DFT results

compound	system	theory	remark	result
monoclinic gallium(III) oxide	H-for-O substitution (HO), 4i Wyckoff site, 3 Ga neighbours, mean distance 1.87 Å, chemical potentials set to the elemental phases	rev-vdW-DF2 with HSE06 band edges	not checked against measurements	energy of defect formation with the Fermi level at the gap centre 3.07 eV; most stable charge state with the Fermi level at midgap 1 e
a-SiO2 with a surface OH coverage of 4.1 per nm²	reaction [C4H11O2Si]* + Ru(tmm)(CO)3 → [C4H11O2Si]Ru(tmm)(CO)2* + CO (Ru(tmm)(CO)3 = tricarbonyl(trimethylenemethane)ruthenium) at a full inhibitor layer of butyltrihydroxysilane (bound by Si(nBu)(OH)3 + H* → SiC4H11O2* + H2O; 2.8 per nm²), surface cell area 1.45 nm², p = 10 Pa	transition-state theory on ωB97M-V//r²SCAN+rVV10	not checked against measurements; one patch of a glass that a learned potential made; the separated products may be too high; the slab has a lower form; with estimated vibrations	Ea for desorption of the gaseous product (Arrhenius, 250 °C) 0.27 eV; log10 k_des (k_des in s⁻¹) for the gaseous product at 250 °C 12.5
the aqueous cleavage of the Si-O bond of Si(CH2SiH3)(OH)2-OSiH3 (a cluster model of a low-k film or a silane's monolayer) by F⁻	3 further explicit waters, etchant at 1 mol/L, associative path	PBE0-D3(BJ)/SMD//B3LYP-D4	this method missed its lab check; the change with temperature is unreliable	log10(k_Eyring/s⁻¹) per bond at 80 °C with 1 mol/L etchant 0.9
metal-ferroelectric-metal stack of (111)-oriented Pca2_1 HfO2 and Ir(111) electrodes at zero bias	6 cation monolayers, single-domain state, abrupt contacts to face-centred cubic Ir strained onto the film, P defined relative to centrosymmetric cubic fluorite	LDA on r²SCAN+rVV10 geometries	the same calculation in r2SCAN+rVV10 missed its lab check; includes any change in the interface's bonding	switching-induced shift of the electron injection barrier (P away from minus toward the electrode) -0.13 eV
overall reaction MoBr4(g) + 8 SiH3Cl(g) = MoSi2(s) + 2 SiBr2(g) + 4 SiCl2(g) + 12 H2(g)	-	r²SCAN+rVV10//rev-vdW-DF2	this method missed its lab check, putting depositions too far uphill	ΔEel for the reaction 6.16 eV; ΔG at 200 °C with each gas at 1 bar 0.42 eV; ΔG at 300 °C with each gas at 1 bar -0.63 eV; ΔG at 400 °C with each gas at 1 bar -1.71 eV
Al self-diffusion along the coherent interface of Al(111) with Ti-terminated TiN(111)	1:1 surface unit cells, twist angle 0°, in-plane strain in TiN of -5.6% and -5.6%	PBEsol	the same calculation in r2SCAN missed its lab check; an idealized interface; may depend on the cell's width; the saddle lies below the minimum in this method, so it's no true barrier	Em of the Al self-interstitial along [-101] -0.15 eV; Em of the Al self-interstitial along [1-21] -0.15 eV
H-covered Si(110) surface, apart from the reacting sites	reaction SiHCl3(g) → SiHCl2* + Cl* (dissociative adsorption) at two bonded surface atoms (bare Si and bare Si), in-plane supercell area 1.25 nm²	HSE06-D3(BJ)//r²SCAN+rVV10 with a CCSD(T) cluster correction	not checked against measurements	adsorption energy prior to reaction, negative for binding -0.43 eV; product energy referenced to the separated reactants -2.47 eV
amorphous Si3N4 surface with 4.3 NH2 nm⁻² and 4.3 NH nm⁻²	bis(ethylcyclopentadienyl)ruthenium adsorbed on a full inhibitor layer of dichlorodimethylsilane (bound by SiMe2Cl2 + H* → SiC2H6Cl* + HCl; 2.6 per nm²), in-plane cell area 1.16 nm²	rev-vdW-DF2//r²SCAN+rVV10	not checked against measurements; one patch of a glass that a learned potential made; the slab has a lower form	adsorption energy for molecular (undissociated) adsorption, negative if favorable -0.76 eV
amorphous InGaZnO4	O atom (bonded to 1 In, 1 Ga and 2 Zn; 2.87 Å from the defect) at an O vacancy (charge +2; the missing O was bonded to 1 In, 1 Ga and 2 Zn; nearest metals Zn at 2.2 Å, Zn at 2.4 Å, In at 2.4 Å, Ga at 3.0 Å and In at 3.6 Å)	r2SCAN	not checked against measurements; a learned potential made the glass; includes a lasting rearrangement of the glass; without the cell's charged background, about 0.2 eV higher per unit of positive charge; with the core hole its sign may differ	initial-state oxygen 1s core-electron binding energy minus its mean value in the film without defects 0.97 eV; O 1s binding energy shift in the initial-state approximation, relative to the same atom without the defect 0.62 eV
a-HfO2 with a surface OH coverage of 6.7 per nm²	reaction C6H13S* → C6H12 + S* + H* at a full inhibitor layer of hexanethiol (bound by HexSH + OH* → C6H13S* + H2O; 4.2 per nm²), in-plane cell area 1.19 nm²	transition-state theory on HSE06-D3(BJ)//r²SCAN+rVV10	r2SCAN+rVV10 missed its lab check on layers' densities and losses; one patch of a glass that a learned potential made; with estimated vibrations	log10(kf/s⁻¹) at 250 °C -7.1
NH on Pt(111)	slab cell with a surface area of 1.29 nm²	rev-vdW-DF2	-	surface work function at 0.8 adsorbates/nm² 5.62 eV; mean net charge per adsorbate from Bader analysis, coverage 0.8 per nm² -0.41 e; surface work function at 2.3 adsorbates/nm² 4.95 eV; mean net charge per adsorbate from Bader analysis, coverage 2.3 per nm² -0.42 e; surface work function at 4.7 adsorbates/nm² 4.06 eV; mean net charge per adsorbate from Bader analysis, coverage 4.7 per nm² -0.45 e
W(110) with a (2×1) overlayer of 0.5 ML O in threefold hollow sites	reaction aniline → C6H6N* + H* (by C-H scission, on the surface's metal atoms), in-plane cell area 1.13 nm²	optB88-vdW//r²SCAN+rVV10	not checked against measurements	ΔE_rxn (separated reactants → adsorbed products) -0.61 eV
gas-phase dissociation GaH3(OMe2)⁻ (in loosely held pieces) → GaH2(OMe2)⁻ (as loosely held pieces) + H	-	ωB97M-V//ωB97X-D3(BJ)	not checked against measurements; the ion is at best metastable; a dipole-bound anion wouldn't show in this basis	ΔE_diss(0 K) 2.44 eV
Si3Ge (P-4m2) with Ga on 2.08% of the Si sites (7.5×10²⁰ cm⁻³)	ordered alloy, periodic array of neutral dopants, site beside 2 Si and 2 Ge, at the undoped r2SCAN lattice, site symmetry mm2, no spin-orbit coupling	LAK on r²SCAN geometries	not checked against measurements; another form is close in energy, and other methods may prefer it	Fermi level depth below the valence band maximum (undoped host, rigid-band approximation, same hole concentration) 0.279 eV; DOS(EF) of the pristine host under equivalent rigid-band hole doping 4.5e+21 per eV per cm³
Al(C2H5)3/IrAl(110) with mixed Al/Ir termination	-	detailed balance with unit sticking on optB88-vdW//rev-vdW-DF2	the same calculation in rev-vdW-DF2 missed its lab check on binding energies; a bond is so stretched that an adsorbate may be little more than its pieces; some starts fell apart, so it may be short-lived	desorption rate constant at 200 °C, log10(k/s⁻¹) -2.2; desorption rate constant at 300 °C, log10(k/s⁻¹) 1.4; desorption rate constant at 400 °C, log10(k/s⁻¹) 3.9
cubic boron nitride	B vacancy (VB), charge -3, atom: N with 3 B at 1.46 Å, 1.7 Å from the defect	HSE06 ΔSCF on r²SCAN geometries	such values missed their lab check	N 1s core-level binding energy shift from the defect-free crystal -4.37 eV